{"formula": "[Y(HO2)2(H2O)5]⁺(aq)", "case": "distorted tricapped trigonal prismatic, singlet, ligand bound by 2 O and 2 OH, protonated at coordinated O ×2; ligand, in any protonation state: peroxide", "xc": "B3LYP-D4/C-PCM with no outer waters", "d_min(Y–O_ligand) [Å]": 2.247, "longest bond length from Y to the ligand's O [Å]": 2.304, "shortest bond length from Y to the ligand's OH [Å]": 2.404, "longest bond length from Y to the ligand's OH [Å]": 2.428, "r_min(Y–O_water) [Å]": 2.418, "longest Y–O(H2O) bond [Å]": 2.588}
{"formula": "reaction SiCl2CH3* → SiClCH3* + Cl* on Si-terminated ZrSi2(021) (axes c < a < b)", "xc": "r2SCAN+rVV10//rev-vdW-DF2", "remark": "not checked against measurements", "reaction energy at infinite separation of the adsorbed species [eV]": -0.61}